First-principles data

the reaction HCOOH* → HCO* + OH* on Ir(111) precovered with 2.5 Me-amd per nm² (1.61 nm² cell, Me-amd: N,N'-dimethylacetamidinate) was studied in rev-vdW-DF2, where its C-O distance in the transition state (breaking bond) equals 1.95 Å, its magnitude of the transition state's imaginary frequency (rigid slab) equals 226 cm-1, its net Bader charge on the adsorbate in the transition state equals -0.71 e and its zero-point correction to the forward barrier equals -0.02 eV.
Within DFT (LDA), HfO2 in its antipolar Pbca polymorph with 6.25% of the cation sites occupied by Sr, 3.12% O vacancies for compensation and a layered dopant arrangement filling adjacent cation planes in turn normal to the polar phase's c direction (unstrained Hf30Sr2O62 supercell) (remark: not checked against measurements) is found to have a shortest edge of the pseudocubic cell of 4.970 Å, a middle edge of the pseudocubic cell of 5.050 Å and a longest edge of the pseudocubic cell of 5.191 Å.
Interstitial H (charge 0; as H on metal; nearest metals Zn at 1.7 Å, Zn at 2.1 Å, Zn at 2.5 Å, Zn at 2.8 Å and Zn at 3.1 Å) in amorphous oxide of In and Zn in the atomic ratio 1:3 was studied in DFT-HSE06 (remark: not checked against measurements; a learned potential made the glass; the structure isn't a minimum in HSE06), where its energy relative to the mean of the two neighbouring charge states (positive if this form is never stable, counting only the hydride at -1) equals 2.17 eV.
Within transition-state theory on RPBE//r2SCAN+rVV10, the etch step (*O)2SiF2 + Cl(g) → (*O)SiClF2 + *O• (Cl• breaking the Si-O back bond, from the Si side; once the site has reacted with 1 HF) on α-cristobalite SiO2(101) with an F coverage of 4.9 nm⁻² (cell area 1.63 nm²) (remark: r2SCAN+rVV10 missed its lab check on barriers; semilocal DFT tends to lower or remove radicals' barriers; without the halogen atom's spin-orbit coupling) is found to have a log10 of the rate of crossing the barrier in s⁻¹ (from the gas at 1 Torr, per free site, 25 °C) of -16.1, a log10 of the rate of crossing the barrier in s⁻¹ (from the gas at 1 Torr, per free site, 250 °C) of -7.3 and a log10 of the rate of crossing the barrier in s⁻¹ (from the gas at 1 Torr, per free site, 600 °C) of -2.5.
Ag on Si's site in zinc-blende SiGe (space group F-43m) (an ordered alloy, net spin 1 μB at charge 0 and 2 μB at charge -1) was studied in DFT-r2SCAN (remark: the spin is unsure), where its mass-weighted displacement ΔQ between the charge states (0/-1) equals 2.25 amu^½ Å and its largest displacement of an atom between the charge states (0/-1) equals 0.09 Å.
The 14 non-hydroxyl O atoms (those within 4 Å of the defect) at interstitial H (charge +1; as a hydroxyl; nearest metals In at 2.5 Å, In at 2.6 Å, Ga at 2.6 Å, Zn at 2.7 Å and In at 2.7 Å) in amorphous In-Ga-Zn oxide (In:Ga:Zn = 2:1:3) was studied in DFT-r2SCAN (remark: not checked against measurements; a learned potential made the glass; without the cell's charged background, about 0.2 eV higher per unit of positive charge), where its mean initial-state O 1s binding-energy shift (relative to the same atoms without the defect) equals 0.12 eV.
Within CCSD(T)//ωB97X-D3(BJ), the bimolecular gas-phase insertion step GeH2 + GeCl4 → GeH2ClGeCl3 is found to have a reaction enthalpy at 298 K of -200.3 kJ/mol.
A K substitutional on Ti in cubic titanium nitride (space group Fm-3m) was studied in DFT-r2SCAN, where its Bader charge of K equals 0.59 e, its magnetic moment of K equals 0 μB, its relaxation volume equals 9.8 Å³ and its shortest K-N distance equals 2.31 Å.
Within RPBE, a 2-atom Zn cluster on bare C54-TiSi2(001) (lowest form found, including any reaction with the surface) (remark: the same calculation in r2SCAN+rVV10 missed its lab check; may include a change of the surface itself; it reacts with the surface, and a lower structure may well be missing; the thin slab distorts; the surface is metastable, as it has a lower form) is found to have a binding energy per atom against isolated adatoms (positive if bound) of -0.33 eV.
Within transition-state theory with Eckart tunneling on ωB97M-V//ωB97X-D3(BJ), the gas-phase abstraction Ga(C2H5)3 + NH2 → Ga(C2H4)(C2H5)2 + NH3 (remark: overstated, as the saddle lies below the reactants) is found to have a log10 of the reaction probability per collision (100 °C, high-pressure limit) of 0.0, a log10 of the reaction probability per collision (200 °C, high-pressure limit) of -0.1, a log10 of the reaction probability per collision (300 °C, high-pressure limit) of -0.5 and a log10 of the reaction probability per collision (400 °C, high-pressure limit) of -1.0.
the pre-reaction complex of the gas-phase protolysis MoI4 + (CH3)3CNH2 → Mo((CH3)3CNH)I3 + HI (multiplicity = 3) was studied in ωB97M-V//ωB97X-D3(BJ) (remark: not checked against measurements), where its enthalpy at 298 K relative to the separated reactants equals -88.7 kJ/mol.
Within RPBE on rescaled r2SCAN geometries, interstitial H paired with Ir substituting for Cu in cubic copper (space group Fm-3m) (periodic simulation cell of 108 sites) (remark: not checked against measurements; only an order of magnitude, with no vibrational entropy) is found to have a log10 of the equilibrium pairing constant (the pairs' concentration over the product of the lone atoms', all per host atom, in dilute solution at 100 °C) of 3.4 and a log10 of the equilibrium pairing constant (the pairs' concentration over the product of the lone atoms', all per host atom, in dilute solution at 400 °C) of 2.4.